Formula & Symmetry & Case & Theory & Result \\
\hline
Ga1 N1 & - & platinum at the gallium position, charge +2, spin 1/2, about Cs symmetry, nucleus: Ga with 4 N at 1.92 to 1.97 Å, 3.29 Å from the atom with the most spin, mean of 2 alike & DD-PBE0 on HSE06 geometries & ⁶⁹Ga quadrupolar coupling constant CQ 19.7 MHz; N↑ − N↓ in the atom's Voronoi cell 0.009 electrons \\
beta-Ga2O3 & C2/m & Fe on Ga's site next to Li on Ga's site, charge 0, spin 5/2, on the Ga site with 4 O at a mean 1.84 Å and the Ga site with 6 O at a mean 2.00 Å, about C1 symmetry, nucleus: Ga with 6 O at 1.93 to 2.07 Å, 4.68 Å from the atom with the most spin & DFT-HSE06 & ⁶⁹Ga quadrupolar coupling constant CQ 12.6 MHz; quadrupolar asymmetry parameter ηQ 0.44; N↑ − N↓ in the atom's Voronoi cell -0.007 electrons; integrated s spin density inside the atomic PAW sphere -0.004 electrons; p-orbital spin population in the atom's PAW sphere -0.007 electrons \\